Simulation summary

Task: estimate the r2SCAN+SOC result for the (001) surface of Ag4TeO5 (I4/m) (5.9 Å film) (remark: doubtful: it includes the strain energy of another functional's geometry).
Answer: surface energy 0.8 J/m2

Q: What does MEAM (force field) give for the (001) surface of PtCu5 (P2/m) (18.7 Å film)?
A: The surface energy is 1.1 J/m2.

Task: estimate the r²SCAN result for the intermetallic YAl(001) surface (Cmcm) (6.6 Å slab) (remark: doubtful: it includes the strain energy of another functional's geometry).
Answer: surface energy 1.2 J/m2

Task: estimate the HSE06 result for the (11-20) surface of BaIr (P63/mmc) (5.3 Å film) (remark: doubtful: it includes the strain energy of another functional's geometry).
Answer: surface energy 0.5 J/m2

Q: What does MACE-MPA-0 (machine-learned potential) give for the (010) surface plane of YWO4 (yttrium tungsten oxide) (Cmmm) (6.9 Å slab)?
A: The surface energy is 0.6 J/m2.

Q: What does PET-OMat-S (machine-learned potential) give for the (010) surface plane of Ba3In4Ge2 (barium indium germanide) (C2/m) (9.5 Å slab)?
A: The surface energy is 0.5 J/m2.

Q: What does r2SCAN+rVV10 give for the (100) surface of Pt2AuAg8 (C2/m) (21.0 Å film) (remark: doubtful: it includes the strain energy of another functional's geometry)?
A: The surface energy is 1.9 J/m2.

Q: What does EAM (force field) give for the (110) surface of Ta8Ni (I4/mmm) (20.2 Å film)?
A: The surface energy is 2.0 J/m2.

Task: estimate the HSE06 result for the (10-10) surface of Fe2Co2PtNi (P-3m1) (3.5 Å film) (remark: doubtful: it includes the strain energy of another functional's geometry).
Answer: surface energy 2.1 J/m2

Task: estimate the r²SCAN result for the (100) surface plane of HfFeGe (hafnium iron germanide) (P4/nmm) (9.6 Å slab) (remark: doubtful).
Answer: surface energy 2.0 J/m2

Task: estimate the HISS result for the K2HOBr(010) surface (P2_1/m) (4.2 Å slab) (remark: doubtful: it includes the strain energy of another functional's geometry).
Answer: surface energy 0.2 J/m2

Q: What does r²SCAN give for the intermetallic Ti2Co3Al(100) surface (Cmmm) (4.1 Å slab) (remark: doubtful)?
A: The surface energy is 2.4 J/m2.